Computed values

Calculations on the niobium nickel phosphide Nb₂Ni₃P₄ [P2/m] with r2SCAN+rVV10 yield a ΔEf of -0.72 eV/atom. Calculations on Al2TeS5 [P-1] with r2SCAN+rVV10 yield a mean atomic volume of 23.8 Å³ per atom. Calculations on the copper zinc iron telluride CuZn₂FeTe₄ [I-42m] with r2SCAN+rVV10 yield a ΔEf of -0.26 eV/atom. With r2SCAN, we obtain for the vanadium iron carbide V₂FeC₂ [I4/mmm] a ΔEf of -0.38 eV/atom. With r2SCAN+rVV10, we obtain for Mg2Ti2Se5 [C2/m] a ρ_calc of 4.74 g cm⁻³, a signed distance to the hull of all other phases (positive above) of 54 meV per atom, an energy of cohesion of 4.36 eV/atom and a N(EF) of 0.20 per eV per atom. With r2SCAN+rVV10, we obtain for HgGaTe₂I [Cm] a compression modulus of 22 GPa. Calculations on CuNiCoSnS₄ [I-4] with r2SCAN+rVV10 yield a ΔEf of -0.43 eV/atom. Calculations on the aluminum tungsten oxide AlWO₅ [P-42₁m] with r2SCAN+rVV10 yield a ΔEf of -2.49 eV/atom. Calculations on the zinc aluminum oxide Zn₂Al₂O₅ [Pmc2₁] with r2SCAN yield a ρ_calc of 5.04 g cm⁻³, a signed distance to the hull of all other phases (positive above) of 69 meV per atom and an energy of cohesion of 5.25 eV/atom. Calculations on a (120) slab of intermetallic GdTi₄Fe₅ [P4/m] with r2SCAN yield a vacuum work function of 3.76 eV. Calculations on the scandium tantalum nitride Sc₂Ta₂N [C2/m] with r2SCAN yield a mean atomic volume of 16.7 Å³ per atom. Calculations on the lanthanum magnesium telluride La₂Mg₂Te₅ [P-4m2] with PET-MAD, harmonic, on a structure that the potential relaxed and DFT didn't yield a frequency of the softest zone-centre optic mode with a machine-learning interatomic potential (negative when imaginary) of 35 1/cm, a highest zone-centre mode wavenumber from an ML force field neglecting LO/TO splitting of 287 1/cm, a MLIP-predicted frequency of the softest cell-doubling mode (negative for an unstable mode) of 18 1/cm, a most negative phonon frequency (MLIP, 0 if no imaginary modes) of 0 1/cm, a highest phonon frequency from a machine-learned interatomic potential of 287 1/cm and an average vibrational frequency calculated with a machine-learned force field of 121 1/cm. Calculations on BaAl2P2Te [Imm2] with a learned potential, on a structure that the potential relaxed and DFT didn't yield a V_MLIP (MLIP-relaxed geometry, not DFT-relaxed) of 25.52 Å³ per atom, a MLIP formation energy (MLIP-relaxed structure, no DFT relaxation) of -0.985 eV/atom and a ΔE_MLIP vs. competing phases (MLIP-relaxed, not DFT-relaxed) of 222 meV per atom. With r2SCAN, we obtain for the (001) surface of MgB8H6 [C2/m] an ionization potential of 4.11 eV. Calculations on intermetallic NbCo [Pm-3m] with r2SCAN yield a calculated bandgap energy of 0.00 eV. With r2SCAN+U+rVV10, we obtain for Mn2CrSbS6 [C2/m] a ρ_calc of 3.90 g cm⁻³, a signed distance to the hull of all other phases (positive above) of 100 meV per atom and a N(EF) of 0.30 per eV per atom.